Calculated properties

Within HSE06, interstitial O near the interface of amorphous Al2O3 on amorphous In3GaZn2O8 (2.6 Å into the amorphous In3GaZn2O8 from interface 2, bonded to 1 O + 1 Zn at charge +1, bonded to 1 Ga + 1 In + 1 Zn at charge -2) (remark: one site in one model; its depth differs with its charge; this method missed its lab check) is found to have an isotropic O-17 hyperfine coupling of the atom with the most spin (charge state -1) of -42.2 MHz.